Simulation summary

Co20Mn3B6 (Fm-3m, No. 225) | r2SCAN | density 8.23 g/cm³ | energy above competing phases 44 meV/atom | cohesive energy 5.01 eV/atom | states at Fermi level 0.75 per eV per atom